{"formula": "cubic NbAlBa2O6", "sg": "Fm-3m", "xc": "DD-r2SCANH with spin-orbit coupling", "calculated band gap [eV]": 5.28}
{"formula": "rhombohedral RuSrS2", "sg": "R-3m", "case": "(10-14) surface", "xc": "r2SCAN", "surface energy [J/m2]": 0.64}
{"formula": "tetragonal Ni2SrB2", "sg": "I4/mmm", "xc": "r2SCAN", "magnetic moment [μB/atom]": 0.00}
{"formula": "monoclinic HfZrO8Te2", "sg": "P2_1", "xc": "r2SCAN+D4", "calculated band gap [eV]": 4.07}
{"formula": "Mg3Pt2AuIn3", "sg": "P-62m", "xc": "r2SCAN", "density [g/cm³]": 9.66, "cohesive energy [eV/atom]": 3.56, "states at Fermi level [per eV per atom]": 0.288}
{"formula": "rhombohedral TaTi2AgS6", "sg": "R-3", "case": "(11-20) surface", "xc": "r2SCAN+rVV10", "surface energy [J/m2]": 0.61}
{"formula": "GeO2 doped with aluminum (10^15.3 cm⁻³) and silicon (10^17.8 cm⁻³) and annealed at 950 °C following growth at 1000 °C in 10^0 bar of hydrogen with anion share 1", "xc": "Our DFT code (r2SCAN)", "remark": "hydrogen from H2 or its compound with the anion, whichever gives it the lower chemical potential", "Fermi level at 300 K [eV]": 0.257, "acceptor level [eV]": 0.112, "log10 of the solubility per cm³": 20.46, "supersaturation [eV]": -0.231}
{"formula": "Zr2Ni", "sg": "I4/mmm", "case": "(110) surface, no spin", "xc": "r2SCAN", "work function [eV]": 3.58}
{"formula": "orthorhombic Pd3Te2", "sg": "Cmcm", "case": "(130) surface", "xc": "r2SCAN", "surface energy [J/m2]": 0.53}
{"formula": "Si–NH–Si(NH)(O) dimer capped with NC– (left) and –F (right) at a strain of +1%", "xc": "Quantum ESPRESSO (PBE, equivalent core)", "O 1s shift [eV]": -0.81, "Si 2p shift of the right atom [eV]": 3.40}
{"formula": "CoRhO3", "sg": "R3c", "xc": "r2SCAN", "formation energy [eV/atom]": -1.08}
{"formula": "monoclinic HfTe3", "sg": "P2_1/m", "xc": "rev-vdW-DF2", "volume [Å³/atom]": 28.8}
{"formula": "h-BN at a strain of (+2.5%, +2.5%) with C substituting for B at (0,0) and (1,1) and for N at (-1,-1), (0,0) and (1,1) and with O substituting for N at (-1,0)", "xc": "Our DFT code (HSE06)", "zero-phonon line [eV]": 2.689, "Huang-Rhys factor S": 0.858, "radiative lifetime [ns]": 2.55, "triplet above the ground state [eV]": 2.46}
{"formula": "SnS, doped with 10^19.9 cm⁻³ Na, grown at 700 °C with anion share 1", "xc": "HSE (33% exact exchange) defect energies in mass action", "log10 of the holes per cm³": 19.98, "supersaturation [eV]": -0.129}
{"formula": "Cu3SnS4", "sg": "P-43m", "xc": "r2SCAN", "density [g/cm³]": 4.73, "cohesive energy [eV/atom]": 3.78, "states at Fermi level [per eV per atom]": 0.501, "measured": "Cu3SnS4 (kuramite, I-42m): density 4.56 g/cm³ (calculated from cell, X-ray)"}
{"formula": "NiAs-type SnAu", "case": "(10-10) surface", "xc": "PBE", "work function [eV]": 4.15}
{"formula": "tetragonal HfLaKO4", "sg": "P4/nmm", "xc": "r2SCAN", "density [g/cm³]": 6.16, "energy above competing phases [meV/atom]": 14, "cohesive energy [eV/atom]": 6.55}
{"formula": "monoclinic BiSCl", "sg": "P2_1/m", "case": "(10-2) surface", "xc": "r2SCAN+rVV10", "surface energy [J/m2]": 0.25}
{"formula": "monoclinic MoK2O4", "sg": "P2_1/c", "xc": "r2SCAN", "electron self-trapping energy [eV]": 1.08, "depth of the self-trapped electron's level [eV]": 2.34, "depth of the level of an electron self-trapped on Mo [eV]": 2.34}
{"formula": "tetragonal ThGeSi", "sg": "I-4m2", "case": "(103) surface", "xc": "r2SCAN+rVV10", "surface energy [J/m2]": 0.93}
{"formula": "hexagonal Ca3GeO5", "sg": "P6_3mc", "xc": "r2SCAN", "density [g/cm³]": 3.52, "cohesive energy [eV/atom]": 5.57, "measured": "Ca3GeO5 (triclinic, P-1): density 3.55 g/cm³"}
{"formula": "Ti5Rh4Bi2", "sg": "I4/mmm", "xc": "r2SCAN+rVV10", "magnetic moment [μB/atom]": 0.00}
{"formula": "monoclinic BaBr2·2H2O", "sg": "C2/c", "xc": "r2SCAN", "formation energy [eV/atom]": -1.57, "measured": "formation enthalpy -1365 kJ/mol for BaBr2(H2O)2 (monoclinic, 298 K)"}
{"formula": "Li3ZnGaS4", "sg": "Pc", "xc": "r2SCAN", "magnetic moment [μB/atom]": 0.00}